compound, space group, system, theory, remark, result
Mg3Sc4Hf, P4/mmm, -, PET-MAD-S 1.6 (machine-learned potential), -, minimum optical phonon frequency ω_min at the Γ point (imaginary modes negative) 56.85 cm⁻¹
Rh3In4, R-3m, "(0001) surface, 7.2 Å film", r2SCAN+SOC, -, surface formation energy 1.10 J m-2
Rb2Se5, C2/m, "(010) surface, 21.2 Å film", HSE12, -, theoretical Eg^dir 1.850 eV
monoclinic MgAs4, No. 14, -, GW (G₀W₀@r2SCAN), -, strong-absorption onset (α = 10 μm⁻¹) 2.112 eV; reflectance at 589 nm 35.70 %; real part of the complex refractive index at 589 nm 3.910; Im(ñ) at 589 nm 0.464; real part of the complex refractive index at 193 nm 1.639; Im(ñ) at 193 nm 2.572
orthorhombic La2YAg6Al6, No. 69, -, r²SCAN, -, DOS within ~0.4 eV of EF 0.502 states/eV per atom; ΔH_mix relative to YAg2Al2 (I4/mmm) and LaAg2Al2 (I4/mmm) 0.856 meV/atom
tetragonal SrRhAuGa2, No. 129, "neutral Rh(Au), 30-atom supercell", BEEF-vdW, -, DOS within ~0.4 eV of EF 0.413 states/eV per atom
monoclinic SbS2, No. 12, "Te(S) (site 1 of 4), 6.25% Te doping", SCAN0, "doubtful: the cells may differ in a second way, such as a distortion that only some of them made, so their differences needn't come from the stated change", theoretical largest energy gap near the Fermi level 2.442 eV; theoretical ε(lowest unoccupied) − ε(highest occupied) 2.442 eV
tetragonal PtPd3Au2, No. 123, -, GGA-PBEsol, -, bulk modulus K 207 GPa